DFT (r2SCAN) predicts that Zn₂Au₂CaSr [No. 12] has an electronic density of states near the Fermi level (within about 0.4 eV) of 0.525 states/eV per atom and a maximum zone-centre vibrational frequency of the computational cell of 193.4 cm^-1.
r2SCAN+SOC predicts that L12 Pt₃Hf [No. 221] has an electronic density of states near the Fermi level (within about 0.4 eV) of 0.098 states/eV per atom.
optB88-vdW predicts that Bi₂Sc₆SbS₃ [No. 12] (uniaxially strained by +0.8% along [010]) has an electronic density of states near the Fermi level (within about 0.4 eV) of 0.522 states/eV per atom.
hybrid DFT (HSE06) predicts that CdFeRhSc [No. 119] (remark: doubtful: it relaxed to a cell whose proportions differ from the given one's by over 8%) has an electronic density of states near the Fermi level (within about 0.4 eV) of 0.388 states/eV per atom, an electron spin polarization in an energy window around E_F of -12.48 % and a maximum local spin moment of 3.151 Bohr magnetons.